First-principles data

Compound, Symmetry, System, Theory, Remark, Result
Mg14CuBi, #187, -, LDA, -, electronic density of states near the Fermi level (within about 0.4 eV) 0.405 states/eV per atom
Ge6Si5C3, #8, "C-site N (next to 4 Ge), 1/6 substitution", r2SCAN+SOC, -, electronic density of states near the Fermi level (within about 0.4 eV) 0.098 states/eV per atom
ZrVAg2Ga4, P4mm, -, r2SCAN+D3(BJ)-ATM, "doubtful: the cells may be in different spin or electronic states, so their differences needn't come from the stated change", electronic density of states near the Fermi level (within about 0.4 eV) 0.546 states/eV per atom
TiAu4, #12, "Ti-site Cr, 1/6 substitution", BEEF-vdW, -, electronic density of states near the Fermi level (within about 0.4 eV) 0.547 states/eV per atom; spin polarization near the Fermi level 15.50 %; M_tot per cell 4.126 μ_B; highest spin moment of any atom 3.711 μ_B
MgCu5Ga2, #123, "neutral O interstitial, calculated in a cell of 32 atoms", r²SCAN, -, electronic density of states near the Fermi level (within about 0.4 eV) 0.249 states/eV per atom
La2Pt4Ga3Si, C222, "neutral Pt vacancy (site 3 of 3), 30-atom cell", SCAN+rVV10, -, electronic density of states near the Fermi level (within about 0.4 eV) 0.502 states/eV per atom
Ca2RuPt3Si4, #115, "neutral Ru-on-Pt antisite defect (5-fold site), calculated in a cell of 30 atoms", r²SCAN, -, electronic density of states near the Fermi level (within about 0.4 eV) 0.397 states/eV per atom
trinickel tetrasulfide, #141, "Ni-site Cr (4-fold site), 1/12 substitution", PBEsol, -, electronic density of states near the Fermi level (within about 0.4 eV) 0.613 states/eV per atom